DFT results

At the r²SCAN level, BaEu₂Ti₂O₇ in #139 shows a magnetic moment of 0.00 μB per atom.